{"formula": "AlMn₂Ta", "sg": "P4/mmm", "xc": "r²SCAN", "ρλ along the worst axis [×10⁻¹⁶ Ω m²]": 16.9, "transport spin polarisation [%]": 60}
{"formula": "Al₂Au₁₀Sr", "sg": "Fmmm", "xc": "r²SCAN", "ρλ along the worst axis [×10⁻¹⁶ Ω m²]": 23.5}
{"formula": "Al₄BeSc₅", "sg": "P4/mmm", "xc": "r²SCAN", "ρλ along the worst axis [×10⁻¹⁶ Ω m²]": 31.1}
{"formula": "CuNiSn₄Sr₂", "sg": "Amm2", "xc": "r²SCAN", "ρλ along the worst axis [×10⁻¹⁶ Ω m²]": 29.9}